DFT results

Formula  Symmetry  System  Theory  Remark  Result
BeCuAgCl4  I-4  -  GGA-PBEsol  -  longitudinal wave velocity of the polycrystalline aggregate 3.186 km s⁻¹; transverse elastic wave velocity in the polycrystal 1.424 km s⁻¹; Debye temperature from elastic wave velocities 170.7 K
NiAg2Al5  R3m  Au substituting for Ag (next to 6 Ag and 6 Al), 1 in 8  WC  -  DOS within ~0.4 eV of EF 0.425 states/eV per atom
Hf8Ni4AsP3  Cm  -  r²SCAN  -  DOS within ~0.4 eV of EF 0.572 states/eV per atom; mixing energy relative to Hf2NiP and Hf2NiAs in the P21/m structure 2.425 meV/atom
Au5In  R32  -  r²SCAN  doubtful  DOS within ~0.4 eV of EF 0.312 states/eV per atom
ordered Sb2Se0.5Te2.5  Imm2  -  r²SCAN  -  DOS within ~0.4 eV of EF 0.578 states/eV per atom
CoNi5  P-6m2  -  r²SCAN  -  DOS within ~0.2 eV of EF 1.237 states/eV per atom; spin polarisation of the electronic states near the Fermi level -77.67 %; GH 96.95 GPa; VRH Young's modulus 253.4 GPa; C11 382.4 GPa; C12 162.4 GPa
Y2RhSn  P21/m  (100)-oriented surface, 11.6 Å film  GGA-PBEsol  -  surface energy per unit area 1.10 J m-2
BaZnIn6  P4/mmm  neutral In vacancy (next to 3 In and 2 Zn), 32-atom cell, from the pure elements  r2SCAN+D3(BJ)-ATM  -  E_form 0.69 eV